[rev-vdW-DF2] the reaction Ir(EtCp)(CO)2* → Ir(CO)2* + (EtCp)* on Ir(111) precovered with 1.9 (EtCp) per nm², 1.61 nm² cell (remark: the barrier may be too high, as the path starts above the reactants' lowest state): iridium-carbon distance in the activated complex (bond being broken) = 2.60 angstrom, imaginary frequency of the transition state (magnitude, rigid slab) = 182 cm-1, net Bader charge on the adsorbate in the activated complex = -0.60 e, ZPE correction to E_a,fwd = -0.06 eV